[HSE06] AlZn2NO2 (space group Cmc21): theoretical band gap = 3.28 eV
[HSE06] In2PtY6 (space group P-62m), substitutional Pb on the In site, 1 in every 6 substituted: energy of substitution = -0.35 eV
[HSE06] AlPt4La2Ge3 (space group P-4m2), neutral vacancy on the La sublattice, pure-element reservoirs, 30-atom supercell (remark: doubtful: it includes the strain energy of another functional's geometry): ΔE_f = 4.80 eV
[HSE06] BaScAuS3 (space group P21/m), (010) surface, 3.9 Å film: surface energy = 0.31 J m-2
[r2SCAN] TaW2Mo (space group Immm), neutral W-on-Ta antisite, 36-atom cell: average outward displacement of the defect's nearest neighbors = -0.019 Å, maximum atomic displacement in the host lattice = 0.024 Å
[HSE06] ordered K0.25Li0.75TaO3 (space group Im-3), substitutional N on the O site, 1 in every 24 substituted (remark: doubtful: it includes the strain energy of another functional's geometry): energy of substitution = 5.45 eV
[AM05] Al5BN3As3 (space group P3m1), neutral vacancy on the Al sublattice (site 5 of 5), 48-site supercell: electronic DOS in a window of about ±0.4 eV centered on the Fermi energy = 0.092 states/eV per atom
[PBEsol] GeSi5 (space group P21/m), (001) surface, 9.5 Å film, hydrogen-capped: conduction band minimum below the vacuum level = 3.77 eV
[r2SCAN] Ga4Cu3InO8 (space group Pmm2), substitutional Zn on the Ga site (site 1 of 2), 1 in every 8 substituted: energy of substitution = 1.44 eV
[HSE06] Ga4W (space group Im-3m), neutral interstitial Ga, 25-site supercell: theoretical HOMO-LUMO energy gap ΔE_HL = 0.000 eV
[HSE06] In7NP3As3 (space group Imm2), substitutional Ti on the In site (site 7 of 7), 1 in every 14 substituted (remark: doubtful: a hybrid seldom loses a moment, so this one has probably kept a false state from its start): theoretical widest gap in the density of states around E_F = 0.358 eV, theoretical HOMO-LUMO energy gap ΔE_HL = 0.000 eV, net magnetic moment of the simulation cell (spin only) = 0.000 μB, highest spin moment of any atom = 0.000 μB
[OFR2] Al2Nb3C (space group P4132), substitutional Co on the Nb site, 1 in every 12 substituted (remark: doubtful: it includes the strain energy of another functional's geometry): energy of substitution = 1.72 eV